First-principles data

Q: What does DFT-r2SCAN give for a neutral Ti vacancy in HfTiO4 (Pnc2) (24-atom cell)?
A: The calculated energy separation between the highest filled and lowest empty states is 0.626 eV.

Q: What does DFT-r2SCAN give for a film with its surfaces parallel to the (110) planes of NbNi2Sn (~11 Å thick, outermost Sn replaced by Ge)?
A: The calculated bandgap energy is 0.0 eV.

Q: What does DFT-r2SCAN give for FeCo5Pt6 (P4/mmm)?
A: The electronic DOS in a window of about ±0.4 eV centered on the Fermi energy is 0.779 states/eV per atom, the spin polarization around the Fermi energy is -61.29 % and the maximum local spin moment is 3.166 Bohr magnetons.

Task: estimate the DFT-HSE06 result for the N_i^× defect in RhPd4 (R-3m) (35-site supercell, μ_Pd at the Pd-rich limit) (remark: doubtful: it includes the strain energy of another functional's geometry).
Answer: E_f 1.1 eV

Task: estimate the DFT-PBEsol result for the Si_P defect (next to 2 Al and 2 Ga) in GaAl3P2Sb2 (Cm) (1-in-12 replacement) (remark: doubtful).
Answer: energy of substitution 1.4 eV

Q: What does r2SCAN+rVV10 give for the (110) surface of Hf2TiNi (P4/mmm) (6.6 Å film)?
A: The calculated bandgap energy is 0.0 eV.

Task: estimate the DFT-PBEsol result for PdPtS4 (Fdd2).
Answer: electronic DOS in a window of about ±0.4 eV centered on the Fermi energy 0.525 states/eV per atom

Task: estimate the optB86b-vdW result for a neutral Th-on-Ba antisite in BaThP2O8 (C2/c) (48-atom cell).
Answer: total spin magnetic moment of the cell 2 Bohr magnetons and maximum local spin moment 1.017 Bohr magnetons

Task: estimate the DFT-r2SCAN result for a neutral Zr-on-Mg antisite in MgZr3N (Cmcm) (30-atom cell).
Answer: electronic DOS in a window of about ±0.4 eV centered on the Fermi energy 0.621 states/eV per atom

Q: What does DFT-r2SCAN give for HfZr4C4 (I4/m)?
A: The electronic DOS in a window of about ±0.4 eV centered on the Fermi energy is 0.268 states/eV per atom.

Q: What does DFT-PBEsol give for Ti5CrRh4(110) surface (P4/mmm) (6.3 Å thin film)?
A: The calculated bandgap energy is 0.0 eV.

Q: What does r2SCAN+rVV10 give for Ta2PdS6 (C2/m)?
A: The electronic DOS in a window of about ±0.4 eV centered on the Fermi energy is 0.098 states/eV per atom.

Task: estimate the DFT-r2SCAN result for the Li_Mg defect in Mg2Pd3Sn3 (P63/mcm) (1-in-8 replacement).
Answer: energy of substitution -0.2 eV

Task: estimate the DFT-PBEsol result for the Ga_Nb defect in Sr2AlNbO6 (Fm-3m) (1-in-4 replacement) (remark: doubtful: the moment doesn't fit the electron count, so bands are partly filled on this k-mesh).
Answer: calculated largest eigenvalue gap in the neighborhood of the Fermi level 2.972 eV and calculated energy separation between the highest filled and lowest empty states 0.000 eV

Q: What does DFT-PBEsol give for a neutral Ti-on-Ca antisite in CaTiIr2Ge (I-4m2) (25-atom cell)?
A: The electronic DOS in a window of about ±0.4 eV centered on the Fermi energy is 0.659 states/eV per atom.

Q: What does MACE-MPA-0 (machine-learned potential) give for CeCuOS(100) surface (P4/nmm) (5.8 Å thin film)?
A: The surface energy is 0.8 J/m2.

Task: estimate the HSEsol+SOC result for the (100) surface of CsRbBr2F2 (I4mm) (8.3 Å film).
Answer: calculated bandgap energy 3.0 eV

Task: estimate the r2SCAN+D3(BJ) result for the V_Hf^× defect (site 1 of 5) in HfSeTe (P1) (30-atom supercell).
Answer: electronic DOS in a window of about ±0.4 eV centered on the Fermi energy 0.277 states/eV per atom

Q: What does DFT-PBEsol give for the Zn_Co defect in CsCl-type CoSi (Pm-3m) (Zn doping level: 6.25%)?
A: The electronic DOS in a window of about ±0.4 eV centered on the Fermi energy is 0.716 states/eV per atom, the spin polarization around the Fermi energy is -21.96 %, the total spin magnetic moment of the cell is 4.788 Bohr magnetons and the maximum local spin moment is 0.483 Bohr magnetons.

Task: estimate the N12 result for the Au_In^× defect in PdAu3Cu2In3 (P-62m) (supercell size: 27 atoms, reference: pure elements) (remark: doubtful: it includes the strain energy of another functional's geometry).
Answer: E_f 0.2 eV

Q: What does DFT-HSE06 give for ZrTi6Ge4(0001) surface (R-3m) (7.0 Å thin film) (remark: doubtful: it includes the strain energy of another functional's geometry)?
A: The surface energy is 1.9 J/m2.

Q: What does DFT-r2SCAN give for the v_Pd^× defect (site 3 of 5) in VCrPd14 (P4/mmm) (32-atom supercell)?
A: The avg. 1NN radial relaxation around the defect (+ outward, − inward) is -0.035 angstrom and the maximum host-atom displacement is 0.052 angstrom.

Q: What does HISS give for Sb substituting for Te in SrCuTeF (P4/nmm) (1 in 8)?
A: The calculated largest eigenvalue gap in the neighborhood of the Fermi level is 2.213 eV, the calculated energy separation between the highest filled and lowest empty states is 0.000 eV and the maximum local spin moment is 0.192 Bohr magnetons.

Task: estimate the DFT-r2SCAN result for TiMn2Pt3(010) surface (Cmmm) (17.7 Å thin film) (remark: not the ground state; doubtful).
Answer: electronic DOS in a window of about ±0.2 eV centered on the Fermi energy 0.541 states/eV per atom, spin polarization around the Fermi energy -29.95 % and maximum local spin moment 4.488 Bohr magnetons

Q: What does HISS give for Sc substituting for Ga in V2GaC (P63/mmc) (1 in 8)?
A: The electronic DOS in a window of about ±0.4 eV centered on the Fermi energy is 0.420 states/eV per atom.

Task: estimate the DFT-PBEsol result for the (001) surface of Pb2CdS3 (Immm) (18.2 Å film).
Answer: surface energy 0.4 J/m2

Task: estimate the DFT-HSE06 result for the O_S defect in MgCdZn2S4 (I-42m) (1-in-20 replacement).
Answer: energy of substitution -0.7 eV

Task: estimate the DFT-r2SCAN result for AlBiS2 (P2/c).
Answer: electronic DOS in a window of about ±0.2 eV centered on the Fermi energy 0.095 states/eV per atom

Task: estimate the r2SCAN-L result for Nb substituting for Zr in ZrMoAl6 (P4/mmm) (1 in 4).
Answer: electronic DOS in a window of about ±0.4 eV centered on the Fermi energy 0.353 states/eV per atom

Task: estimate the DFT-r2SCAN result for the Pt_Ni defect in NiAlS2 (I-42d) (Pt doping level: 25%).
Answer: unit cell dimension c 10.45 angstrom, average nearest-neighbor distance at the 4-coordinate dopant site 2.475 angstrom and ΔV_atom/V_atom 3.681 %

Task: estimate the DFT-HSE06 result for Cu2InSeS2 (Cc).
Answer: electronic DOS in a window of about ±0.4 eV centered on the Fermi energy 0.383 states/eV per atom

Q: What does DFT-PBEsol give for Fe5Co2Pd2Ni (P4/mmm)?
A: The electronic DOS in a window of about ±0.4 eV centered on the Fermi energy is 0.867 states/eV per atom, the spin polarization around the Fermi energy is -52.24 % and the maximum local spin moment is 2.807 Bohr magnetons.